Compound & Case & Theory & Remark & Result \\
\hline
H-terminated Ge(110) (one H per surface Ge atom) & etch step (*Ge)(*GeH)2GeH + HF(g) → (*Ge)(*GeH)GeHF + *GeH2 (HF breaking the Ge-Ge chain bond), 1.36 nm² surface cell & r²SCAN+rVV10 & not checked against measurements & pre-reaction adsorption energy (negative = favorable) -0.17 eV; reaction energy ΔE$_r$ (product relative to isolated reactants) 0.55 eV \\
silanol-terminated SiO$_2$(101) in the α-cristobalite structure, α$_{OH}$ = 4.9 OH/nm² (single silanols only) & reaction O-Sn(NMe2)3* + H2O → O-Sn(NMe2)2(OH)* + HNMe2 (co-reactant's ligand exchange; following O-H* + Sn(NMe2)4 → O-Sn(NMe2)3* + HNMe2; the grafted Sn is bonded to one O of the surface), 1.63 nm² surface cell & ωB97M-V//r²SCAN+rVV10 with a CCSD(T) cluster correction & not checked against measurements & adsorption energy prior to reaction, negative for binding -0.73 eV; reaction energy from separated reactants to separated products 0.01 eV; reaction energy excluding product desorption (separated reactants to adsorbed products) -0.68 eV; E$_{des}$ of the gaseous product 0.69 eV \\
clean Si(001)-(2×1) with rebonded SB steps & reaction PH3(g) → PH2* + H* (dissociative adsorption) at the two atoms of the upper terrace's last dimer (bare Si and bare Si), 4.73 nm² surface cell & rev-vdW-DF2//r²SCAN+rVV10 & not checked against measurements; a bare dimer is flat rather than buckled in some state; the steps were kept buckled, though a level form with spins is lower in some methods & adsorption energy prior to reaction, negative for binding -1.11 eV \\
otherwise H-passivated Si(001)-2×1 surface & reaction SiHCl3(g) → SiHCl2* + Cl* (dissociative adsorption) at neighbouring atoms of two dimers in one row (bare Ge and bare Ge), 2.36 nm² surface cell & RPBE//r²SCAN+rVV10 & not checked against measurements & adsorption energy prior to reaction, negative for binding 0.25 eV; ΔE$_{rxn}$ from the separated reactants to the product -1.12 eV \\
H-covered GaN(0001) & reaction H2O(g) + H* → OH* + H2(g) (exchange with a surface group; the molecule's H atom bonds to the surface group's H atom, and the rest of the molecule stays on the surface) at a surface Ga atom, H on three top atoms in four, 1.05 nm² cell & r²SCAN+rVV10 & not checked against measurements & adsorption energy prior to reaction, negative for binding -1.41 eV; reaction energy from separated reactants to separated products -0.45 eV; reaction energy excluding product desorption (separated reactants to adsorbed products) -0.67 eV; E$_{des}$ of the gaseous product 0.23 eV \\
fluorinated ($\bar{1}$11)-oriented slab of monoclinic HfO$_2$ with 18.3 × 10¹⁴ fluorine atoms per cm² & ligand transfer F* + SiCl4 → Cl* + SiFCl3, which hands Cl to a top Hf atom (originally bonded to 5 F and 3 O; already with 2 Cl in place of as many F; already 2.8 Å from its original site), 1.31 nm² surface cell & rev-vdW-DF2//r²SCAN+rVV10 & not checked against measurements; the starting surface has a lower form; the surface is metastable, as it has a lower form & pre-reaction adsorption energy, negative for a bound state -0.37 eV; E(adsorbed products) − E(separated reactants) -0.76 eV; reaction energy from the separated reactants to the separated products, in the surface's lowest form found -0.31 eV \\
bare AlN(10-10) & etch step CH3F(g) → CH3 (on 1 N) + F (on 1 Al) (CH3F breaking its C-F bond), 0.93 nm² cell & RPBE//r²SCAN+rVV10 & not checked against measurements & pre-reaction adsorption energy (negative = favorable) -0.34 eV; reaction energy ΔE$_r$ (product relative to isolated reactants) -2.95 eV \\
β-Si$_3$N$_4$(0001) slab capped with 6.0 NH$_2$/nm² and 6.0 NH/nm² & etch step (*N)2(*NH)SiF + H2O(g) → (*N)2SiF(OH)···*NH2 (H2O adding across the Si-N back bond (to *NH); biaxially strained by -2%), 1.44 nm² surface cell & RPBE//r²SCAN+rVV10 & not checked against measurements & pre-reaction adsorption energy (negative = favorable) -0.15 eV; reaction energy ΔE$_r$ (product relative to isolated reactants) 1.31 eV \\